Calculated properties

Within DFT-PBEsol, NbPd4 in I4/m is found to have an average volume per atom of 14.9 Å^3/atom.
ordered AlSe0.5S0.5 in R3m was studied in rev-vdW-DF2, where its softest optical mode frequency at q = 0 (negative if unstable) equals 74.45 cm-1.
Within N12, BaAl2SiSn in P3m1 is found to have a density of electronic states g(E) within roughly 0.2 eV on either side of the Fermi level of 0.300 states/eV per atom.
Ba2AgAuAs2 in P-6m2 was studied in DFT (r2SCAN), where its a-axis lattice constant equals 4.599 Å, its length of lattice vector c equals 9.071 Å, its ρ_calc equals 7.290 g/cm³ and its average nearest-neighbor distance equals 2.933 Å.
Within DFT (r2SCAN), Sn2GeSi9 in P3m1 (+2.4% uniaxial deformation along [0001]) (remark: without LO-TO splitting) is found to have a highest Γ-point phonon frequency of 469 cm-1.
La3Y3Au4Zn2 in I4/mmm was studied in DFT (r2SCAN), where its ρ_calc equals 8.914 g/cm³, its average nearest-neighbor distance equals 3.142 Å, its a-axis lattice constant equals 5.214 Å, its length of lattice vector c equals 21.95 Å, its average distance d_avg from Y to the 8 nearest atoms equals 3.186 Å and its average distance d_avg from La to the 8 nearest atoms equals 3.185 Å.
Within MS-PBEl, MgFeNi2C in P4/mmm (-1.5% uniaxial deformation along [100]) is found to have a total magnetic moment per atom of 0.36 Bohr magnetons per atom.
Zr2VN3 in Amm2 (same cell size and shape as Nb2VN3) was studied in DFT-PBEsol, where its room-temperature resistivity equals 36.2 μΩ cm.
Mn3ZnC in Pm-3m ((110)-plane biaxial strain: +2.4%) was studied in DFT (r2SCAN), where its average volume per atom equals 12.9 Å^3/atom.
Zr8Co2CuNi in P422 was studied in PET-OMat-S (machine-learned potential) (remark: without LO-TO splitting), where its highest Γ-point phonon frequency equals 205 cm-1.
Within DFT-PBEsol, Sr3Ga4 in Immm is found to have an average volume per atom of 27.9 Å^3/atom.
Within PET-OMat-S (machine-learned potential), Sc4IrAg3 in P4/mmm is found to have an average volume per atom of 19.4 Å^3/atom.
BeCd4Se5 in I-4 was studied in DFT-PBEsol, where its hole conductivity effective mass (directional harmonic mean) equals 0.220 m₀, its Voigt–Reuss–Hill shear modulus equals 19.98 GPa, its modulus of elasticity (Hill average) equals 53.60 GPa, its elastic stiffness coefficient c11 equals 77.53 GPa and its elastic stiffness coefficient c12 equals 42.17 GPa.
ordered Zr3In0.5Al0.5 in Pm-3 was studied in rSCAN, where its computed band gap equals 0.00 eV.
Within rVV10, Ta2Ge in I4/mmm is found to have a formation energy from the elements of -0.07 eV atom⁻¹.
SnZnTe2 in P3m1 was studied in HISS+SOC, where its computed minimum vertical band gap equals 0.757 eV.
VTa2W3 in P4/mmm was studied in DFT-PBEsol, where its formation energy from the elements equals -0.07 eV atom⁻¹.
orthorhombic WO3 in Pbcn (external pressure of 6 GPa) was studied in hybrid DFT (HSE06), where its softest optical mode frequency at q = 0 (negative if unstable) equals -64.96 cm-1.
Within PET-OMAD-S (machine-learned potential), Zn3STe2 in Cc is found to have a bulk modulus K of 56 GPa.
Zr3V3Au2 in R32 was studied in WC (remark: doubtful: it includes the strain energy of another functional's geometry), where its formation energy referenced to the Pm-3n phases of V3Au and Zr3Au equals 43.18 meV per atom.
RhPt2Zn in Cmmm ((001)-plane biaxial strain: -4.5%) was studied in DFT (LDA), where its average volume per atom equals 13.3 Å^3/atom.
In2GaN3 in P-3m1 (+0.75% uniaxial deformation along [0001]) was studied in DFT (r2SCAN), where its a-axis lattice constant equals 3.191 Å, its length of lattice vector c equals 7.915 Å, its ρ_calc equals 8.121 g/cm³, its average nearest-neighbor distance equals 2.243 Å, its smallest first-neighbour distance of nitrogen equals 2.184 Å and its longest N bond length in the first coordination shell equals 2.318 Å.
Cs2KRbPt2C4 in Cm was studied in hybrid DFT (HSE06), where its average volume per atom equals 27.7 Å^3/atom.
Within DFT-PBEsol, L12 MnNi3 in Pm-3m (+2% uniaxial strain along [001]) is found to have a total magnetic moment per atom of 1.15 Bohr magnetons per atom. In the lab, unstrained MnNi3 (Cu3Au type, Pm-3m) shows a saturation moment per atom of 1.1 μB (0 K, ordered state).